Simulation summary

| crystal | theory | remark | log10(k_1/s⁻¹), forward step, T = 200 °C | log10(k_1/s⁻¹), forward step, T = 300 °C | log10(k_1/s⁻¹), forward step, T = 400 °C | log10 of the reverse rate constant in s⁻¹ at 300 °C, per site at unit coverages | log10 of the reactive uptake coefficient per gas-surface collision at T = 300 °C |
|---|---|---|---|---|---|---|---|
| Al(CH₃)ClI* → Al(CH₃)I* + Cl* step on Al-terminated D0₂₃-ZrAl₃(110) | harmonic transition-state theory on optB88-vdW//rev-vdW-DF2 | the same calculation in rev-vdW-DF2 missed its lab check on barriers | 11.7 | 11.9 | 12.0 | 11.7 | 0.0 |